First-principles data

Calculations on CuHfRhZn(110) [F-43m, No. 216] (4.4-Å-thick slab) with hybrid DFT (HSE06) yield an electronic density of states near the Fermi level (within about 0.2 eV) of 0.622 states/eV per atom. Calculations on WMn4Al [F-43m] with DFT (r2SCAN) yield an electronic density of states near the Fermi level (within about 0.4 eV) of 0.750 states/eV per atom, a DOS spin polarization near E<sub>F</sub> of 49.29 % and a maximum atom-resolved spin moment of 1.406 μB. Calculations on AuSbSn<sub>3</sub>(010) [P2<sub>1</sub>/c, No. 14] (8.9-Å-thick slab) with DFT (r2SCAN) yield a calculated E<sub>gap</sub> of 0.00 eV. With hybrid DFT (HSE06), we obtain for Ga substituting for Al in CdAlSbSe [R3m] (12.5% Ga) a cell parameter a of 4.351 Å, a unit-cell parameter c of 21.25 Å, an average distance from the impurity site to the 4 nearest atoms of 2.606 Å and a change in average atomic volume of -0.013 %.